C dangling bond (backed by three C, a C on a Si site of the top layer) with P in place of the C near the interface of SiO2 on the polar faces of 4H-SiC (model 4), 1.1 Å deep in 4H-SiC, interface 1, Si-face (0001) 4H-SiC/SiO2 / r2SCAN meta-GGA (remark: one site in one model; shallow levels aren't counted) / stable charge with the Fermi level at the VBM of 4H-SiC: 1 e / stable charge with the Fermi level at the CBM of 4H-SiC: 0.00 e